Crystal & System & Method & Remark & Result \\
\hline
B occupying a lattice site of Si with additional H near the interface between a film of Si4O5N2 and its Si(001) substrate & 3.5 Å into the Si from interface 1 & HISS & one site in one model; one charge is only metastable; the same calculation in HSE06 missed its lab check & thermodynamic transition level ε(0/-1) relative to the Si valence band maximum 1.72 eV \\
interstitial H near the interface of HfSiO4 on Si(001) & 3.7 Å into the Si from interface 1, the upper (001) face of Si against HfSiO4, bonded to 2 Si at charge +1, bonded to 1 Si at charge -1 & TASK & one site in one model; one charge is only metastable; its depth differs with its charge; the same calculation in HSE06 missed its lab check & thermodynamic transition level ε(0/-1) relative to the Si valence band maximum -0.20 eV \\
near-interfacial V_Si center in a SiO2-on-Si(111) stack & 4.0 Å into the Si from interface 1, at a site bonded to 4 Si & HISS & one site in one model; a nearby site is lower; a lower state of another sort isn't counted; the same calculation in HSE06 missed its lab check & thermodynamic transition level ε(+1/0) relative to the Si valence band maximum 0.13 eV; thermodynamic transition level ε(0/-1) relative to the Si valence band maximum 1.05 eV \\